With PBEsol on r²SCAN geometries, we obtain for solute Ca atoms in cubic Au (gold) (space group Fm-3m) (remark: the same calculation in r2SCAN missed its lab check on differences between solutes) an equilibrium Ea for diffusion via vacancies, from the ground-state site of 1.15 eV. Calculations on solute La atoms in cubic W (tungsten) (space group Pm-3n) with PBEsol on r²SCAN geometries (remark: the same calculation in r2SCAN missed its lab check on differences between solutes) yield an equilibrium Ea for diffusion via vacancies, from the ground-state site of 5.23 eV.